formula; symmetry; system; expt.; method; remark; specific surface energy [J/m²]
hexagonal Zr3Ni4Si2 (10-10); P-62m, No. 189; film thickness 5.4 Å; -; r2SCAN+rVV10; -; 2.59
monoclinic ordered AgGaS0.5Se1.5 (100); C2, No. 5; film thickness 5.4 Å; -; GAM; doubtful: it includes the strain energy of another functional's geometry; 0.51
half-Heusler TiIrAs (110); -; film thickness 6.2 Å; -; HISS+SOC; doubtful: it includes the strain energy of another functional's geometry; 2.06
rhombohedral Ta3W3Mo (11-20); R3m, No. 160; film thickness 4.5 Å; -; DFT (PBEsol); -; 3.09
orthorhombic WP2 (100); Cmc21, No. 36; film thickness 9.5 Å; -; GAM; doubtful: it includes the strain energy of another functional's geometry; 2.29
MgZrNi2; Amm2; (010) surface, 6.7 Å film; -; SevenNet-0 (machine-learned potential); -; 1.61
CoCu2Al3; P3m1; (11-20) surface, 8.2 Å film; -; PET-OMat-S (machine-learned potential); -; 1.41
tetragonal BaGaAl (100); P4/nmm, No. 129; film thickness 6.7 Å; -; MACE-MPA-0 (machine-learned potential); -; 0.51
tetragonal Ta2Al (101); I4/mcm, No. 140; film thickness 17.8 Å; -; WC; doubtful: it includes the strain energy of another functional's geometry; 2.64
hexagonal ordered ZrSb0.5P0.5 (11-20); P63/mmc, No. 194; film thickness 3.8 Å; -; SevenNet-l3i5 (machine-learned potential); doubtful; 1.26
hexagonal Sc6AgTe2 (10-10); P-62m, No. 189; film thickness 13.5 Å; -; hybrid DFT (HSE06); doubtful: it includes the strain energy of another functional's geometry; 0.93
rhombohedral Ru2Co3Ni2 (11-20); R3m, No. 160; film thickness 6.4 Å; -; DFT (r2SCAN); -; 2.41
cubic MgAgCuIn (110); F-43m, No. 216; film thickness 9.2 Å; -; DFT-LDA; doubtful: it includes the strain energy of another functional's geometry; 0.97
α-Ga2O3; R-3c; (0001) surface, 4.5 Å film; -; PBEsol+D3; doubtful: it includes the strain energy of another functional's geometry; 1.76
monoclinic W4Mo3 (110); C2/m, No. 12; film thickness 8.6 Å; -; DFT (PBEsol); -; 3.70
monoclinic Ni3AgSn2Sb (010); Cm, No. 8; film thickness 8.2 Å; -; DFT-LDA; doubtful: it includes the strain energy of another functional's geometry; 1.23
rhombohedral NaGdSe2 (11-20); R-3m, No. 166; film thickness 6.2 Å; -; MACE-MPA-0 (machine-learned potential); -; 0.77
monoclinic MnPt2Cu6 (100); C2/m, No. 12; film thickness 5.3 Å; -; DFT (PBEsol); not the ground state; 1.97
orthorhombic Pt2B (010); Pnnm, No. 58; film thickness 5.6 Å; -; DFT (PBEsol); -; 2.26
tetragonal perovskite CsSrCl3 (100); -; film thickness 11.6 Å; -; PBEsol+D4+SOC; -; 0.29
tetragonal InP (100); P42/mnm, No. 136; film thickness 10.8 Å; InP (F-43m): surface energy 0.86 J/m² (single crystal, (110) face, indentation bend fracture); hybrid DFT (HSE06); -; 0.44
orthorhombic La3PAs2 (001); Immm, No. 71; film thickness 12.9 Å; -; SevenNet-l3i5 (machine-learned potential); -; 1.00
hexagonal BaTaSe3 (10-10); P63/mmc, No. 194; film thickness 18.4 Å; -; DFT (PBEsol); -; 0.25
monoclinic Ag8In2Sn (110); C2/m, No. 12; film thickness 8.1 Å; -; DFT (PBEsol); -; 0.99